Relaxed structures from a DFT study of Al(CH3CH(CH2)CH3)2(EtCp) adsorbed on Al-terminated NiAl(100)

They can include metastable forms and reference structures, such as a clean host or a free molecule. Learned potentials proposed many of the starting structures, and made any amorphous part.

A slab (Al73C15H27Ni54), relaxed in rev-vdW-DF2 with the first 72 atoms held:
169
Lattice="12.2214 0 0 0 12.2214 0 0 0 30" pbc="T T F"
Al 2.037 0 6
Al 6.111 0 6
Al 10.184 0 6
Al 0 2.037 6
Al 4.074 2.037 6
Al 8.148 2.037 6
Al 2.037 4.074 6
Al 6.111 4.074 6
Al 10.184 4.074 6
Al 0 6.111 6
Al 4.074 6.111 6
Al 8.148 6.111 6
Al 2.037 8.148 6
Al 6.111 8.148 6
Al 10.184 8.148 6
Al 0 10.184 6
Al 4.074 10.184 6
Al 8.148 10.184 6
Ni 0 0 7.44
Ni 4.074 0 7.44
Ni 8.148 0 7.44
Ni 2.037 2.037 7.44
Ni 6.111 2.037 7.44
Ni 10.184 2.037 7.44
Ni 0 4.074 7.44
Ni 4.074 4.074 7.44
Ni 8.148 4.074 7.44
Ni 2.037 6.111 7.44
Ni 6.111 6.111 7.44
Ni 10.184 6.111 7.44
Ni 0 8.148 7.44
Ni 4.074 8.148 7.44
Ni 8.148 8.148 7.44
Ni 2.037 10.184 7.44
Ni 6.111 10.184 7.44
Ni 10.184 10.184 7.44
Al 2.037 0 8.881
Al 6.111 0 8.881
Al 10.184 0 8.881
Al 0 2.037 8.881
Al 4.074 2.037 8.881
Al 8.148 2.037 8.881
Al 2.037 4.074 8.881
Al 6.111 4.074 8.881
Al 10.184 4.074 8.881
Al 0 6.111 8.881
Al 4.074 6.111 8.881
Al 8.148 6.111 8.881
Al 2.037 8.148 8.881
Al 6.111 8.148 8.881
Al 10.184 8.148 8.881
Al 0 10.184 8.881
Al 4.074 10.184 8.881
Al 8.148 10.184 8.881
Ni 0 0 10.321
Ni 4.074 0 10.321
Ni 8.148 0 10.321
Ni 2.037 2.037 10.321
Ni 6.111 2.037 10.321
Ni 10.184 2.037 10.321
Ni 0 4.074 10.321
Ni 4.074 4.074 10.321
Ni 8.148 4.074 10.321
Ni 2.037 6.111 10.321
Ni 6.111 6.111 10.321
Ni 10.184 6.111 10.321
Ni 0 8.148 10.321
Ni 4.074 8.148 10.321
Ni 8.148 8.148 10.321
Ni 2.037 10.184 10.321
Ni 6.111 10.184 10.321
Ni 10.184 10.184 10.321
Al 12.215 6.118 11.729
Al 2.034 8.145 11.729
Al 2.046 0.004 11.778
Al 6.083 0.047 11.837
Al 10.185 0.002 11.763
Al 0.007 2.031 11.77
Al 8.095 2.063 11.831
Al 6.102 4.041 11.827
Al 2.07 4.05 11.768
Al 10.162 4.067 11.767
Al 4.079 6.073 11.758
Al 8.147 6.104 11.783
Al 10.189 8.149 11.759
Al 6.117 8.151 11.762
Al 0.002 10.186 11.767
Al 4.086 10.208 11.771
Al 8.151 10.189 11.76
Al 4.104 2.038 11.858
Ni 8.143 0.007 13.142
Ni 0.013 4.111 13.113
Ni 2.015 6.117 13.142
Ni 4.047 8.121 13.139
Ni 10.161 2.004 13.225
Ni 6.085 6.144 13.235
Ni 10.225 6.114 13.217
Ni 0.029 8.115 13.201
Ni 8.165 8.181 13.222
Ni 2.049 10.117 13.208
Ni 6.158 10.189 13.225
Ni 10.178 10.195 13.216
Ni 12.18 0.006 13.251
Ni 2.034 2.041 13.326
Ni 8.167 4.078 13.349
Ni 4.077 0.008 13.383
Ni 4.069 4.039 13.389
Ni 6.05 2.055 13.744
Al 1.965 12.13 14.541
Al 12.187 2.096 14.594
Al 1.958 4.142 14.602
Al 10.254 4.076 14.596
Al 6.141 4.224 14.646
Al 0.016 6.1 14.62
Al 4.001 6.16 14.58
Al 8.197 6.191 14.598
Al 2.04 8.117 14.618
Al 6.089 8.152 14.614
Al 10.232 8.155 14.591
Al 4.092 10.108 14.576
Al 12.216 10.135 14.597
Al 8.192 10.156 14.684
Al 10.208 12.184 14.692
Al 3.911 1.986 14.842
Al 8.261 1.991 14.759
Al 6.153 12.096 14.767
H 6.188 5.168 16.39
Al 5.972 2.302 16.531
C 8.207 11.068 16.496
C 9.289 12.185 16.502
H 2.079 0.597 16.624
C 8.508 1.296 16.698
C 6.847 11.804 16.671
C 3.668 2.05 16.996
H 3.14 3.023 17.003
C 5.826 4.332 17.05
H 4.734 4.509 17.076
H 6.126 11.188 17.232
H 9.094 2.035 17.268
H 8.399 10.34 17.301
H 4.088 11.501 17.291
H 10.02 12.02 17.313
C 7.156 0.931 17.369
C 2.702 0.95 17.49
H 8.426 5.168 17.638
H 4.372 2.171 17.855
C 3.419 11.947 18.043
H 1.122 2.349 18.052
H 2.695 11.176 18.35
H 8.243 3.582 18.416
C 6.423 4.791 18.413
C 1.697 1.52 18.494
C 7.94 4.637 18.474
H 6.206 5.875 18.487
H 0.986 0.745 18.821
C 7.193 0.842 18.911
H 4.028 12.215 18.922
H 6.153 0.773 19.286
H 7.592 1.789 19.311
H 7.576 10.933 19.259
H 9.044 11.938 19.264
H 2.22 1.904 19.385
H 8.338 5.054 19.412
C 7.983 11.912 19.548
H 5.844 3.031 19.585
C 5.706 4.122 19.587
H 4.625 4.331 19.558
H 6.096 4.501 20.544
H 7.927 11.984 20.645

A slab (Al73C15H27Ni54), relaxed in rev-vdW-DF2 with the first 72 atoms held:
169
Lattice="12.2214 0 0 0 12.2214 0 0 0 30" pbc="T T F"
Al 2.037 0 6
Al 6.111 0 6
Al 10.184 0 6
Al 0 2.037 6
Al 4.074 2.037 6
Al 8.148 2.037 6
Al 2.037 4.074 6
Al 6.111 4.074 6
Al 10.184 4.074 6
Al 0 6.111 6
Al 4.074 6.111 6
Al 8.148 6.111 6
Al 2.037 8.148 6
Al 6.111 8.148 6
Al 10.184 8.148 6
Al 0 10.184 6
Al 4.074 10.184 6
Al 8.148 10.184 6
Ni 0 0 7.44
Ni 4.074 0 7.44
Ni 8.148 0 7.44
Ni 2.037 2.037 7.44
Ni 6.111 2.037 7.44
Ni 10.184 2.037 7.44
Ni 0 4.074 7.44
Ni 4.074 4.074 7.44
Ni 8.148 4.074 7.44
Ni 2.037 6.111 7.44
Ni 6.111 6.111 7.44
Ni 10.184 6.111 7.44
Ni 0 8.148 7.44
Ni 4.074 8.148 7.44
Ni 8.148 8.148 7.44
Ni 2.037 10.184 7.44
Ni 6.111 10.184 7.44
Ni 10.184 10.184 7.44
Al 2.037 0 8.881
Al 6.111 0 8.881
Al 10.184 0 8.881
Al 0 2.037 8.881
Al 4.074 2.037 8.881
Al 8.148 2.037 8.881
Al 2.037 4.074 8.881
Al 6.111 4.074 8.881
Al 10.184 4.074 8.881
Al 0 6.111 8.881
Al 4.074 6.111 8.881
Al 8.148 6.111 8.881
Al 2.037 8.148 8.881
Al 6.111 8.148 8.881
Al 10.184 8.148 8.881
Al 0 10.184 8.881
Al 4.074 10.184 8.881
Al 8.148 10.184 8.881
Ni 0 0 10.321
Ni 4.074 0 10.321
Ni 8.148 0 10.321
Ni 2.037 2.037 10.321
Ni 6.111 2.037 10.321
Ni 10.184 2.037 10.321
Ni 0 4.074 10.321
Ni 4.074 4.074 10.321
Ni 8.148 4.074 10.321
Ni 2.037 6.111 10.321
Ni 6.111 6.111 10.321
Ni 10.184 6.111 10.321
Ni 0 8.148 10.321
Ni 4.074 8.148 10.321
Ni 8.148 8.148 10.321
Ni 2.037 10.184 10.321
Ni 6.111 10.184 10.321
Ni 10.184 10.184 10.321
Al 10.182 0.002 11.743
Al 0.009 10.193 11.744
Al 2.051 0.007 11.783
Al 6.109 0.001 11.794
Al 0.009 2.04 11.772
Al 4.079 2.022 11.785
Al 8.14 2.031 11.789
Al 2.032 4.072 11.771
Al 6.129 4.069 11.779
Al 10.18 4.069 11.789
Al 4.079 6.13 11.78
Al 8.147 6.097 11.767
Al 12.214 6.109 11.773
Al 6.102 8.142 11.805
Al 10.173 8.142 11.753
Al 2.04 8.158 11.766
Al 4.072 10.2 11.787
Al 8.136 10.175 11.764
Ni 4.085 4.091 13.131
Ni 10.191 1.989 13.223
Ni 2.043 6.09 13.212
Ni 8.151 8.127 13.215
Ni 12.193 8.195 13.163
Ni 10.191 10.201 13.174
Ni 8.194 12.163 13.241
Ni 12.204 12.197 13.189
Ni 4.075 0.037 13.349
Ni 2.075 2.07 13.255
Ni 6.078 2.078 13.27
Ni 0.025 4.071 13.268
Ni 8.117 4.072 13.327
Ni 6.107 6.065 13.271
Ni 10.185 6.127 13.28
Ni 4.056 8.15 13.268
Ni 2.006 10.209 13.277
Ni 6.122 10.174 13.272
Al 1.992 0.038 14.624
Al 6.163 0.014 14.607
Al 0.011 2.003 14.599
Al 8.143 2.002 14.611
Al 10.215 4.03 14.596
Al 8.17 6.13 14.594
Al 0.005 6.157 14.607
Al 1.98 8.134 14.574
Al 10.207 8.203 14.592
Al 8.163 10.123 14.64
Al 4.069 10.18 14.602
Al 12.195 10.191 14.629
Al 10.203 12.196 14.627
Al 2.029 4.086 14.694
Al 4.052 6.135 14.709
Al 6.099 8.12 14.702
Al 4.074 2.077 14.757
Al 6.061 4.077 14.762
H 8.421 7.164 16.336
C 4.127 3.1 16.529
C 2.953 4.126 16.49
H 7.979 5.345 16.482
C 3.639 5.515 16.602
C 5.425 3.969 16.706
H 4.735 9.637 16.909
C 8.154 6.315 17.023
H 2.967 6.253 17.074
H 6.191 3.428 17.29
H 2.24 3.941 17.313
H 10.288 6.123 17.283
Al 6.199 6.878 17.314
H 4.002 2.393 17.369
C 4.946 5.28 17.384
C 9.384 6.131 17.931
H 9.259 3.951 17.977
C 4.811 9.555 18.029
H 3.231 8.047 18.105
H 6.016 11.374 18.121
H 6.925 9.115 18.216
H 2.642 9.723 18.246
H 9.569 8.272 18.332
C 5.96 8.588 18.35
H 4.26 11.663 18.266
C 3.461 9.039 18.523
C 5.078 10.973 18.54
C 9.36 4.798 18.677
C 4.588 5.048 18.883
C 9.525 7.319 18.885
H 3.888 4.195 18.963
H 10.295 4.655 19.241
H 4.029 5.93 19.244
H 8.524 4.75 19.387
H 5.911 8.332 19.429
H 6.355 3.918 19.495
H 10.445 7.233 19.483
H 8.669 7.372 19.577
H 3.465 8.945 19.622
H 5.173 10.977 19.638
C 5.774 4.799 19.81
H 6.464 5.66 19.834
H 5.442 4.625 20.845

A slab (Al73C15H27Ni54), relaxed in rev-vdW-DF2 with the first 72 atoms held:
169
Lattice="12.2214 0 0 0 12.2214 0 0 0 30" pbc="T T F"
Al 2.037 0 6
Al 6.111 0 6
Al 10.184 0 6
Al 0 2.037 6
Al 4.074 2.037 6
Al 8.148 2.037 6
Al 2.037 4.074 6
Al 6.111 4.074 6
Al 10.184 4.074 6
Al 0 6.111 6
Al 4.074 6.111 6
Al 8.148 6.111 6
Al 2.037 8.148 6
Al 6.111 8.148 6
Al 10.184 8.148 6
Al 0 10.184 6
Al 4.074 10.184 6
Al 8.148 10.184 6
Ni 0 0 7.44
Ni 4.074 0 7.44
Ni 8.148 0 7.44
Ni 2.037 2.037 7.44
Ni 6.111 2.037 7.44
Ni 10.184 2.037 7.44
Ni 0 4.074 7.44
Ni 4.074 4.074 7.44
Ni 8.148 4.074 7.44
Ni 2.037 6.111 7.44
Ni 6.111 6.111 7.44
Ni 10.184 6.111 7.44
Ni 0 8.148 7.44
Ni 4.074 8.148 7.44
Ni 8.148 8.148 7.44
Ni 2.037 10.184 7.44
Ni 6.111 10.184 7.44
Ni 10.184 10.184 7.44
Al 2.037 0 8.881
Al 6.111 0 8.881
Al 10.184 0 8.881
Al 0 2.037 8.881
Al 4.074 2.037 8.881
Al 8.148 2.037 8.881
Al 2.037 4.074 8.881
Al 6.111 4.074 8.881
Al 10.184 4.074 8.881
Al 0 6.111 8.881
Al 4.074 6.111 8.881
Al 8.148 6.111 8.881
Al 2.037 8.148 8.881
Al 6.111 8.148 8.881
Al 10.184 8.148 8.881
Al 0 10.184 8.881
Al 4.074 10.184 8.881
Al 8.148 10.184 8.881
Ni 0 0 10.321
Ni 4.074 0 10.321
Ni 8.148 0 10.321
Ni 2.037 2.037 10.321
Ni 6.111 2.037 10.321
Ni 10.184 2.037 10.321
Ni 0 4.074 10.321
Ni 4.074 4.074 10.321
Ni 8.148 4.074 10.321
Ni 2.037 6.111 10.321
Ni 6.111 6.111 10.321
Ni 10.184 6.111 10.321
Ni 0 8.148 10.321
Ni 4.074 8.148 10.321
Ni 8.148 8.148 10.321
Ni 2.037 10.184 10.321
Ni 6.111 10.184 10.321
Ni 10.184 10.184 10.321
Al 2.037 0.001 11.743
Al 4.085 10.192 11.745
Al 6.126 0.005 11.784
Al 10.184 0.001 11.792
Al 4.084 2.038 11.772
Al 8.153 2.023 11.785
Al 12.216 2.035 11.787
Al 2.032 4.071 11.79
Al 6.104 4.072 11.771
Al 10.2 4.069 11.777
Al 4.063 6.107 11.775
Al 8.148 6.13 11.779
Al 12.217 6.1 11.768
Al 2.027 8.141 11.754
Al 10.178 8.141 11.806
Al 6.115 8.156 11.768
Al 8.148 10.197 11.787
Al 12.213 10.176 11.764
Ni 8.154 4.094 13.132
Ni 2.046 1.99 13.219
Ni 6.109 6.088 13.219
Ni 0.016 8.136 13.219
Ni 4.048 8.191 13.161
Ni 2.048 10.2 13.179
Ni 0.049 12.173 13.233
Ni 4.058 12.195 13.194
Ni 8.152 0.031 13.346
Ni 6.15 2.068 13.251
Ni 10.159 2.075 13.262
Ni 4.094 4.068 13.267
Ni 12.192 4.085 13.324
Ni 2.023 6.124 13.285
Ni 10.162 6.057 13.267
Ni 8.133 8.142 13.276
Ni 6.087 10.207 13.278
Ni 10.202 10.176 13.273
Al 6.071 0.038 14.624
Al 10.243 0.017 14.606
Al -0.001 2.01 14.611
Al 4.087 2.002 14.599
Al 2.065 4.029 14.601
Al 0.001 6.145 14.597
Al 4.071 6.154 14.612
Al 6.054 8.131 14.577
Al 2.067 8.2 14.601
Al 0.022 10.136 14.638
Al 4.054 10.187 14.628
Al 8.149 10.177 14.602
Al 2.055 12.2 14.626
Al 8.151 2.076 14.74
Al 6.099 4.079 14.698
Al 8.111 6.131 14.726
Al 10.184 8.12 14.684
Al 10.135 4.07 14.753
H 12.074 5.296 16.44
H 0.469 7.053 16.433
C 8.215 3.1 16.515
C 7.033 4.112 16.5
C 7.704 5.5 16.633
C 9.509 3.972 16.703
H 8.864 9.692 16.883
C 12.219 6.236 17.044
H 7.038 6.236 17.116
Al 10.296 6.899 17.221
H 8.097 2.375 17.338
H 10.275 3.439 17.295
H 6.319 3.902 17.316
C 9.044 5.294 17.354
H 2.013 5.657 17.575
H 7.344 8.101 18.044
C 8.949 9.584 18.001
C 1.058 5.871 18.102
H 10.178 11.385 18.122
H 0.51 3.757 18.189
H 11.058 9.112 18.154
H 6.785 9.78 18.248
C 10.087 8.596 18.289
H 8.427 11.694 18.285
H 1.598 7.955 18.473
C 7.596 9.074 18.493
C 9.237 10.988 18.538
C 0.67 4.609 18.871
C 8.913 5.22 18.912
C 1.304 7.055 19.037
H 7.305 3.759 19.242
H 8.307 6.086 19.236
H 8.944 3.065 19.316
H 11.961 4.762 19.442
H 9.912 5.379 19.368
H 10.047 8.318 19.363
C 8.339 3.951 19.559
H 1.46 4.327 19.583
H 0.394 7.299 19.609
H 7.61 8.943 19.588
H 9.34 10.967 19.636
H 2.108 6.828 19.754
H 8.338 4.06 20.655

A slab (Al73C15H27Ni54), relaxed in rev-vdW-DF2 with the first 72 atoms held:
169
Lattice="12.2214 0 0 0 12.2214 0 0 0 30" pbc="T T F"
Al 2.037 0 6
Al 6.111 0 6
Al 10.184 0 6
Al 0 2.037 6
Al 4.074 2.037 6
Al 8.148 2.037 6
Al 2.037 4.074 6
Al 6.111 4.074 6
Al 10.184 4.074 6
Al 0 6.111 6
Al 4.074 6.111 6
Al 8.148 6.111 6
Al 2.037 8.148 6
Al 6.111 8.148 6
Al 10.184 8.148 6
Al 0 10.184 6
Al 4.074 10.184 6
Al 8.148 10.184 6
Ni 0 0 7.44
Ni 4.074 0 7.44
Ni 8.148 0 7.44
Ni 2.037 2.037 7.44
Ni 6.111 2.037 7.44
Ni 10.184 2.037 7.44
Ni 0 4.074 7.44
Ni 4.074 4.074 7.44
Ni 8.148 4.074 7.44
Ni 2.037 6.111 7.44
Ni 6.111 6.111 7.44
Ni 10.184 6.111 7.44
Ni 0 8.148 7.44
Ni 4.074 8.148 7.44
Ni 8.148 8.148 7.44
Ni 2.037 10.184 7.44
Ni 6.111 10.184 7.44
Ni 10.184 10.184 7.44
Al 2.037 0 8.881
Al 6.111 0 8.881
Al 10.184 0 8.881
Al 0 2.037 8.881
Al 4.074 2.037 8.881
Al 8.148 2.037 8.881
Al 2.037 4.074 8.881
Al 6.111 4.074 8.881
Al 10.184 4.074 8.881
Al 0 6.111 8.881
Al 4.074 6.111 8.881
Al 8.148 6.111 8.881
Al 2.037 8.148 8.881
Al 6.111 8.148 8.881
Al 10.184 8.148 8.881
Al 0 10.184 8.881
Al 4.074 10.184 8.881
Al 8.148 10.184 8.881
Ni 0 0 10.321
Ni 4.074 0 10.321
Ni 8.148 0 10.321
Ni 2.037 2.037 10.321
Ni 6.111 2.037 10.321
Ni 10.184 2.037 10.321
Ni 0 4.074 10.321
Ni 4.074 4.074 10.321
Ni 8.148 4.074 10.321
Ni 2.037 6.111 10.321
Ni 6.111 6.111 10.321
Ni 10.184 6.111 10.321
Ni 0 8.148 10.321
Ni 4.074 8.148 10.321
Ni 8.148 8.148 10.321
Ni 2.037 10.184 10.321
Ni 6.111 10.184 10.321
Ni 10.184 10.184 10.321
Al 0.002 2.035 11.792
Al 4.075 2.032 11.751
Al 8.148 2.034 11.756
Al 2.033 4.074 11.777
Al 6.112 4.071 11.755
Al 10.188 4.081 11.782
Al 4.075 6.115 11.777
Al 8.153 6.113 11.785
Al 12.217 6.106 11.778
Al 6.114 8.144 11.792
Al 10.175 8.15 11.782
Al 2.055 8.159 11.784
Al 0.002 10.208 11.792
Al 4.059 10.177 11.788
Al 8.149 10.177 11.78
Al 2.028 12.213 11.789
Al 6.108 12.219 11.753
Al 10.189 12.218 11.778
Ni 4.1 0.027 13.19
Ni 8.103 0.024 13.204
Ni 2.067 2.044 13.248
Ni 6.109 2.029 13.244
Ni 4.106 4.027 13.193
Ni 8.116 4.039 13.196
Ni 2.003 6.131 13.219
Ni 0.006 8.168 13.153
Ni 6.104 10.203 13.243
Ni 10.17 2.045 13.25
Ni 12.219 4.094 13.298
Ni 6.116 6.081 13.259
Ni 10.219 6.156 13.27
Ni 4.077 8.145 13.328
Ni 8.174 8.136 13.31
Ni 10.205 10.15 13.254
Ni 1.982 10.157 13.325
Ni 0.001 12.214 13.336
Al 2.085 0.004 14.617
Al 6.101 -0.001 14.636
Al 4.083 2.03 14.636
Al 8.142 2.036 14.627
Al 0.007 2.059 14.62
Al 2.078 4.096 14.613
Al 6.112 4.058 14.63
Al 10.142 4.09 14.611
Al 4.052 6.051 14.584
Al 8.164 6.06 14.621
Al 6.128 8.144 14.618
Al 4.066 10.229 14.613
Al 8.151 10.214 14.602
Al 10.131 12.21 14.574
Al 0.005 6.113 14.71
Al 2.036 8.126 14.694
Al 10.194 8.151 14.749
Al 12.183 10.181 14.784
C 0.04 7.06 16.502
C 11.162 8.168 16.545
C 1.388 7.819 16.613
C 11.898 9.521 16.755
H 2.184 7.203 17.095
H 1.819 9.952 17.102
H 10.142 10.736 17.145
H 12.132 0.127 17.151
H 12.117 6.346 17.328
C 1.053 9.167 17.282
H 10.459 7.981 17.38
H 4.126 8.868 17.428
C 11.103 10.481 17.637
H 5.63 6.885 17.659
H 6.545 9.218 17.912
C 11.837 11.758 18.035
H 3.984 6.473 18.196
C 4.859 7.108 18.416
C 4.508 8.597 18.437
H 10.818 9.928 18.558
H 5.551 10.509 18.634
H 0.536 11.528 18.596
H 11.208 0.18 18.669
H 1.84 5.237 18.71
C 5.773 9.431 18.672
H 0.146 4.696 18.815
Al 1.55 8.365 19.034
C 1.068 4.847 19.398
H 5.255 6.792 19.397
H 11.63 7.082 19.542
C 3.413 8.904 19.48
H 3.353 10.005 19.607
H 1.409 3.859 19.747
H 6.203 9.208 19.663
C 0.356 7.19 20.101
H 3.733 8.514 20.464
C 0.844 5.804 20.572
H 2.966 6.245 20.836
H 0.091 7.792 20.995
H 0.05 5.36 21.204
C 2.107 5.899 21.432
H 2.371 4.918 21.856
H 1.972 6.604 22.267

A slab (Al73C15H27Ni54), relaxed in rev-vdW-DF2 with the first 72 atoms held:
169
Lattice="12.2214 0 0 0 12.2214 0 0 0 30" pbc="T T F"
Al 2.037 0 6
Al 6.111 0 6
Al 10.184 0 6
Al 0 2.037 6
Al 4.074 2.037 6
Al 8.148 2.037 6
Al 2.037 4.074 6
Al 6.111 4.074 6
Al 10.184 4.074 6
Al 0 6.111 6
Al 4.074 6.111 6
Al 8.148 6.111 6
Al 2.037 8.148 6
Al 6.111 8.148 6
Al 10.184 8.148 6
Al 0 10.184 6
Al 4.074 10.184 6
Al 8.148 10.184 6
Ni 0 0 7.44
Ni 4.074 0 7.44
Ni 8.148 0 7.44
Ni 2.037 2.037 7.44
Ni 6.111 2.037 7.44
Ni 10.184 2.037 7.44
Ni 0 4.074 7.44
Ni 4.074 4.074 7.44
Ni 8.148 4.074 7.44
Ni 2.037 6.111 7.44
Ni 6.111 6.111 7.44
Ni 10.184 6.111 7.44
Ni 0 8.148 7.44
Ni 4.074 8.148 7.44
Ni 8.148 8.148 7.44
Ni 2.037 10.184 7.44
Ni 6.111 10.184 7.44
Ni 10.184 10.184 7.44
Al 2.037 0 8.881
Al 6.111 0 8.881
Al 10.184 0 8.881
Al 0 2.037 8.881
Al 4.074 2.037 8.881
Al 8.148 2.037 8.881
Al 2.037 4.074 8.881
Al 6.111 4.074 8.881
Al 10.184 4.074 8.881
Al 0 6.111 8.881
Al 4.074 6.111 8.881
Al 8.148 6.111 8.881
Al 2.037 8.148 8.881
Al 6.111 8.148 8.881
Al 10.184 8.148 8.881
Al 0 10.184 8.881
Al 4.074 10.184 8.881
Al 8.148 10.184 8.881
Ni 0 0 10.321
Ni 4.074 0 10.321
Ni 8.148 0 10.321
Ni 2.037 2.037 10.321
Ni 6.111 2.037 10.321
Ni 10.184 2.037 10.321
Ni 0 4.074 10.321
Ni 4.074 4.074 10.321
Ni 8.148 4.074 10.321
Ni 2.037 6.111 10.321
Ni 6.111 6.111 10.321
Ni 10.184 6.111 10.321
Ni 0 8.148 10.321
Ni 4.074 8.148 10.321
Ni 8.148 8.148 10.321
Ni 2.037 10.184 10.321
Ni 6.111 10.184 10.321
Ni 10.184 10.184 10.321
Al 4.08 10.196 11.739
Al 2.035 12.219 11.742
Al 6.124 0.01 11.776
Al 10.183 0.002 11.792
Al 4.081 2.038 11.773
Al 8.152 2.024 11.781
Al 12.216 2.039 11.789
Al 2.032 4.066 11.774
Al 6.106 4.071 11.766
Al 10.207 4.072 11.78
Al 0 6.099 11.794
Al 4.059 6.112 11.768
Al 8.158 6.126 11.77
Al 2.016 8.136 11.76
Al 10.184 8.142 11.802
Al 6.112 8.16 11.76
Al 8.145 10.203 11.784
Al 12.215 10.165 11.768
Ni 8.159 4.095 13.125
Ni 2.046 1.966 13.24
Ni 6.148 2.066 13.247
Ni 6.125 6.097 13.198
Ni 8.135 8.136 13.235
Ni 4.048 8.209 13.151
Ni 2.049 10.194 13.179
Ni 0.048 12.169 13.229
Ni 4.06 12.197 13.185
Ni 8.14 0.034 13.339
Ni 10.148 2.082 13.259
Ni 4.104 4.071 13.263
Ni 12.197 4.111 13.348
Ni 2.004 6.106 13.295
Ni 10.189 6.078 13.256
Ni 12.212 8.097 13.268
Ni 6.078 10.22 13.258
Ni 10.2 10.177 13.258
Al 2.075 4.011 14.536
Al 6.068 0.036 14.624
Al 10.23 0.01 14.608
Al 4.098 1.997 14.605
Al 12.201 2.007 14.591
Al 4.089 6.174 14.557
Al 6.065 8.147 14.565
Al 2.06 8.185 14.581
Al 0.019 10.137 14.622
Al 4.054 10.188 14.63
Al 8.141 10.172 14.596
Al 2.057 12.186 14.634
Al 8.15 2.085 14.737
Al 6.099 4.088 14.682
Al 10.146 4.093 14.748
Al 8.105 6.125 14.697
Al 10.162 8.134 14.696
Al 0.021 6.128 14.804
C 8.187 3.116 16.507
C 7.021 4.149 16.485
H 1.968 4.625 16.492
C 7.712 5.53 16.639
C 9.493 3.969 16.684
C 0.286 5.999 16.843
H 7.056 6.266 17.138
Al 10.02 7.045 17.081
H 0.425 7.025 17.229
H 8.053 2.406 17.339
H 10.25 3.418 17.271
H 6.301 3.95 17.299
H 11.581 5.58 17.299
H 9.596 10.03 17.323
C 1.435 5.114 17.373
C 9.051 5.284 17.366
H 2.892 6.739 17.427
H 0.236 3.318 17.672
H 7.64 8.555 17.768
C 2.521 5.926 18.073
C 0.95 3.946 18.228
H 3.378 5.293 18.354
C 9.451 9.645 18.356
H 7.328 10.191 18.382
H 1.791 3.309 18.544
C 10.331 8.393 18.523
H 11.397 8.689 18.48
C 7.968 9.303 18.513
C 8.951 5.179 18.918
H 2.114 6.386 18.989
H 0.44 4.32 19.131
H 7.223 3.859 19.242
H 10.909 11.051 19.17
H 9.239 11.675 19.15
H 8.795 3.024 19.292
H 9.977 5.233 19.335
H 8.44 6.087 19.289
C 9.854 10.773 19.312
H 10.171 7.956 19.527
H 7.767 8.885 19.514
C 8.272 3.956 19.551
H 9.726 10.459 20.36
H 8.29 4.049 20.648
